Mo4S4Se3Te (#8), neutral tellurium-on-molybdenum antisite defect (Te_{Mo}) (site 1 of 4), 24-atom cell, chemical potentials of the pure elements by rVV10 => E_f 5.4 eV
CuCo3Mg2O6 (#6) by PET-OMat-S (machine-learned potential) (remark: not the ground state) => Debye temperature (elastic) 556.2 K
AsSb2P3 (#8) by DFT (LDA) (remark: doubtful: it includes the strain energy of another functional's geometry) => formation energy referenced to the Cm phases of AsP5 and AsSb5 52.46 meV atom⁻¹
CdAg2GeSe3Te(010) surface (#8), 12.6 Å slab by DFT (LDA) => ionization energy 5.7 eV